Computed values

dimerized Si(100) slab (2×1 reconstruction, one terminal H per dimer atom), band of the umbrella of CH3 bonded to Si (3 modes per cell) at the reacting site after the step Si-H* + SiMe3Cl → Si-SiMe3* + HCl, cell covering 1.2 square nanometres by GGA-PBEsol (remark: not checked against measurements; the product may have lower forms; rough, from few k-points) -> absolute IR intensity A per cell (E ∥ surface, both directions summed) 64 km/mol